ZrMgTe₂ (space group P6₃/mmc, #194), under 2 GPa pressure / r2SCAN / directionally averaged hole effective mass (harmonic mean): 0.613 m_0